zinc-blende Si0.5Ge0.5 in #216, (V_Si–H_i) defect complex, an ordered alloy, charge -1, spin 1, about C3v symmetry, nucleus: Ge with 4 Si at 2.40 Å, 4.06 Å from the atom with the most spin, mean of 3 alike by DD-PBE0 on HSE06 geometries (remark: the isotropic part lacks core polarization) → isotropic ⁷³Ge hyperfine coupling a -3.67 MHz, axial ⁷³Ge hyperfine coupling b (A∥ = a + 2b) -0.74 MHz